Simulation summary

Lu4PdGa12 in Im-3m, r2SCAN structure by r²SCAN+SOC => average Fermi velocity 7.17 ×10⁵ m/s
A15 OsMo₃, crystal structure from r2SCAN by r²SCAN+SOC => average Fermi velocity 3.72 ×10⁵ m/s